Calculated properties

Crystal  Space group  Case  Functional  Remark  Result
Hf2NbN3  Cmcm  (001) surface, 8.9 Å film  PBEsol  -  mean density of states in a window of roughly ±0.2 eV centred on E_F 0.393 states/eV per atom
CuPt-ordered GaInP2(11-20)  -  8.0 Å film  r2SCAN  -  valence band maximum below the vacuum level 5.54 eV
Si2CGe(110)  Pmn2_1  12.7 Å film  r2SCAN  doubtful: it includes the strain energy of another functional's geometry  surface energy σ 1.71 J m-2
strontium disilicide  P-3m1  Si-site Sb, 1 in 18  PET-OMAD-S (machine-learned potential)  -  ΔE_sub 0.58 eV
CrMoSr2O6  P4/mmm  -  LDA  not the ground state  unit-cell edge length a 3.868 Å; unit cell dimension c 7.635 Å; density ρ 6.095 g/cc; mean distance to the closest neighbouring atom 2.053 Å; mean interatomic distance between molybdenum and its 6 nearest neighbouring atoms 1.933 Å
SnRbCsBr6  F-43m  -  HSE06@PBE  -  calculated E_g 2.40 eV
Fe3Ge  -  (111)-cut slab, about 8 Å thick  PBEsol  -  calculated E_g 0.00 eV
Ga5InTe6  Cm  two-dimensional structure, 2 layers  PBE+D3(BJ)  -  valence band maximum below the vacuum level 4.91 eV